Computed values

HSE run on Bi2Ti6P in P-62m, (10-10) surface, t_film = 6.3 Å (remark: doubtful: it includes the strain energy of another functional's geometry) finished: surface energy = 1.26 J/m²
DFT-LDA run on Pd2MgSr in R-3m, (11-20) surface, t_film = 9.0 Å (remark: doubtful: it includes the strain energy of another functional's geometry) finished: surface energy = 1.03 J/m²
r²SCAN run on CuAg3Co3 in R3m, (11-20) surface, t_film = 5.3 Å finished: surface energy = 1.34 J/m²
r²SCAN run on Co3PdSiGe3 in Cm, (010) surface, t_film = 8.9 Å (remark: doubtful: the cell's symmetry or starting geometry may have kept it from a lower structure) finished: surface energy = 1.52 J/m²
MACE-MPA-0 (machine-learned potential) run on PtRuO4 in P21/c, (010) surface, t_film = 6.7 Å finished: surface energy = 1.22 J/m²
rMS-RPBEl run on Pd4YSb2 in P42/mnm, (001) surface, t_film = 10.8 Å (remark: doubtful: it includes the strain energy of another functional's geometry) finished: surface energy = 1.16 J/m²
SevenNet-0 (machine-learned potential) run on Pd8Mn in I4/mmm, (100) surface, t_film = 8.2 Å finished: surface energy = 1.39 J/m²
r²SCAN run on Sn7Au2Ni4 in C2/m, (100) surface, t_film = 19.7 Å finished: surface energy = 0.91 J/m²
r²SCAN run on InAu2Sb in R-3m, (11-20) surface, 10.4 Å film (remark: doubtful: the cell's symmetry or starting geometry may have kept it from a lower structure) finished: surface energy = 0.66 J/m²
r²SCAN run on PtW4Ta5 in P4/mmm, (110) surface, t_film = 4.6 Å finished: surface energy = 2.83 J/m²
HSE run on Cu2MgBa in P63/mmc, (10-10) surface, t_film = 7.8 Å (remark: doubtful: it includes the strain energy of another functional's geometry) finished: surface energy = 0.83 J/m²
MS-B86bl run on Y3PSb2 in I4/mmm, (110) surface, 11.9 Å film (remark: doubtful: it includes the strain energy of another functional's geometry) finished: surface energy = 0.49 J/m²
DFT-LDA run on Cd2MgSTe2 in P3m1, (11-20) surface, t_film = 4.4 Å (remark: doubtful: it includes the strain energy of another functional's geometry) finished: surface energy = 0.35 J/m²
r²SCAN run on Cu4AgCo in P4mm, (110) surface, t_film = 7.3 Å finished: surface energy = 1.48 J/m²
DFT-LDA run on Rb2Se5 in C2/m, (010) surface, t_film = 21.2 Å (remark: doubtful: it includes the strain energy of another functional's geometry) finished: surface energy = 0.28 J/m²
SevenNet-0 (machine-learned potential) run on SnAg4Pd in C2/m, (110) surface, t_film = 7.6 Å finished: surface energy = 0.78 J/m²